According to HSE06, BiSeS5 (P1) has a calculated energy gap of 1.96 eV.

At the r²SCAN+rVV10 level, an InSb15Br48(010) slab (No. 8) shows a surface energy of 0.21 J/m².